DFT results

r2SCAN ΔSCF predicts that a Ga atom (with a share of the trapped electrons; neighbours O at 1.90, 1.94, 1.96 and 2.14 Å; nearest metal In at 2.60 Å; 2.17 Å from the defect) at an O vacancy with one H 2.3 Å away (charge -1; as H on metal; the missing O was bonded to 2 In and 2 Ga; the metals nearest to the vacant site are In at 1.8 Å, Ga at 2.2 Å, In at 2.4 Å, Ga at 2.4 Å and In at 2.8 Å) in amorphous 3:2:1 indium-gallium-zinc oxide (remark: not checked against measurements; a learned potential made the glass; metals trap two of the electrons, and in HSE06 such forms are almost never as stable as charge +1; without the cell's charged background, about 0.2 eV higher per unit of positive charge) has a Ga 2p core-level shift (CLS) from the mean Ga binding energy in the pristine film of 0.01 eV.

r²SCAN predicts that interstitial Br diffusion in alpha-quartz GeO2 (path: the lowest for long-range travel along one line, charge -1) (remark: a rival form or path lies close; not checked against measurements) has a lowest eigenvalue of the saddle-point elastic dipole tensor relative to the orientation-averaged ground state (positive for lattice expansion) of -0.8 eV, a ΔP2 (ΔP1 ≤ ΔP2 ≤ ΔP3), principal values of the saddle-point elastic dipole minus the orientation-averaged ground-state dipole, positive = expansive of 2.0 eV and a largest principal value of the saddle-point elastic dipole tensor relative to the orientationally averaged ground-state dipole tensor (positive for lattice expansion) of 5.3 eV.

r²SCAN gives an O atom (bonded to 1 In and 2 Zn at 1.90 to 2.11 Å) in amorphous 1:3:6 indium-gallium-zinc oxide (defect-free, melt-quenched sample 8) (remark: such values missed their lab check; a learned potential made the glass) a ¹⁷O quadrupolar coupling constant C_Q of 5.17 MHz and an EFG asymmetry parameter η of 0.47.

HSE06 ΔSCF on r2SCAN+rVV10 geometries gives an N atom (bonded to 2 C and Hf; one of 3 alike) of intact adsorbed Hf(NEtMe)4 on amorphous Al2O3 with 7.2 OH per nm² (coverage 0.45 per nm²) (remark: not checked against measurements; one small patch, and a learned potential made the glass; the surface is metastable, as it has a lower form; at best metastable, as a reacted form is lower) a XPS chemical shift of N 1s referenced to N bonded to 2 C and one Hf in TEMAHf vapor of 0.12 eV.